Simulation summary

Sr2Ag5Ga4 (space group Fmmm) / r²SCAN / interband ε_2 at 0.5 eV 73 / interband ε_2 at 0.75 eV 60 / interband ε_2 at 1 eV 43 / interband ε_2 at 1.25 eV 33 / interband ε_2 at 1.5 eV 24 / interband ε_2 at 2 eV 14
Sc11Pt4Al9 (space group Cmmm) / r²SCAN / interband ε_2 at 3 eV 13 / interband ε_2 at 5 eV 8.9